Calculated properties

monoclinic AgCdAlTe3 (#9) by r2SCAN+rVV10 => energy of formation -0.4 eV/atom